Si dangling bond (backed by one Ge, one O and one Si) with added OH near the interface of SiO2 on Si0.5Ge0.5(001) strained to Si, 0.7 Å into the Si0.5Ge0.5 from interface 2
functional: r2SCAN meta-GGA
remark: one site in one model; the site was built around H, so may be tight; a lower structure may be missing; not checked against measurements
OH-radical binding energy (bound if >0), q = 0 before and after binding: 4.52 eV
OH removal energy to a free OH radical with EF at the Si₀.₅Ge₀.₅ valence-band maximum: 4.52 eV
energy released on binding a free OH radical, Fermi level at the middle of the Si₀.₅Ge₀.₅ band gap: 4.52 eV
OH dissociation energy to the free OH radical, Fermi level at the conduction-band edge of Si₀.₅Ge₀.₅: 4.52 eV

Ru(0001) surface with a 1/4 ML p(2×2) oxygen adlayer in hcp hollow sites, surface O atom (bonded to Ru, and to W of the adsorbate; 1.0 Å above the adsorbate-free surface's top heavy atom) beside reacted WCl6 (split into Cl4W (on O and Ru) and 2 × Cl (on Ru)), coverage 0.99 per nm²
functional: r2SCAN+rVV10
remark: other products may be lower
O–Ru bond length: 2.12 angstrom
O(surface)-W(adsorbate) bond distance: 1.75 angstrom

clean (101̄0)-oriented GaN surface, surface Ga atom (bonded to H and 3 N; 0.2 Å above the adsorbate-free surface's top heavy atom) beside the adsorbed product of the step H2 → H* + H* (H2 dissociates at a bond to H), coverage 1.01 per nm²
functional: r2SCAN ΔSCF on r2SCAN+rVV10 geometries
remark: its lab check passed, but had no case like this; the product may have lower forms
Ga 2p3/2 core-level shift with respect to the substrate line: 0.28 eV
Ga 2p3/2 XPS shift due to initial-state effects, measured from the substrate's own peak: 0.06 eV
core-hole screening contribution to the Ga 2p3/2 BE shift relative to the substrate signal: 0.22 eV

monoclinic HfO₂, C replacing O adjacent to a vacant O site, on the O site with 4 Hf neighbours at a mean 2.20 Å and the O site with 3 Hf neighbours at a mean 2.08 Å, net spin 1 μB at charge +1 and 0 μB at charge 0
functional: HSE06 hybrid DFT
remark: one charge is never the lowest (negative U); such values missed their lab check
photoluminescence linewidth at 0 K for recombination of a conduction-band electron with the defect in charge state +1: 0.49 eV